amorphous InGaZnO₄, O atom (bonded to 3 In and 1 Ga; 3.70 Å from the defect) at interstitial H (charge -1; as a hydroxyl; nearest metals Ga at 2.5 Å, Ga at 2.7 Å, In at 2.7 Å, Zn at 2.7 Å and Ga at 2.8 Å) by DFT (r2SCAN) (remark: such values missed their lab check; a learned potential made the glass; it may ionize in a larger cell; metals trap two of the electrons, and in HSE06 such forms are almost never as stable as charge +1; includes a lasting rearrangement of the glass) -> C_Q(¹⁷O) 2.68 MHz, electric-field-gradient (EFG) asymmetry η 0.69